[HSE06 on r2SCAN geometries] a-InGaZnO₄ (low density, 5.24 g/cc), Zn atom (bonded to 4 O; 3.97 Å from the defect) at an O vacancy (charge 0; the missing O was bonded to 2 Ga and 1 Zn; nearest metals Ga at 1.5 Å, Ga at 1.6 Å, Zn at 1.9 Å, Zn at 3.1 Å and Ga at 3.7 Å) (remark: such values missed their lab check; a learned potential made the glass): ⁶⁷Zn quadrupole coupling constant (C_Q) = 15.9 MHz